We ran r²SCAN+rVV10 with HSE06 band edges on the R$\bar{3}$m RbErS$_{2}$ (10$\bar{1}$1)/P6$_{3}$mc aluminum nitride (10$\bar{1}$0) heterointerface (remark: 4f levels left out) and found that its hole barrier from RbErS$_{2}$ into AlN is 0.0678 eV and its electron barrier from AlN into RbErS$_{2}$ is -2.41 eV.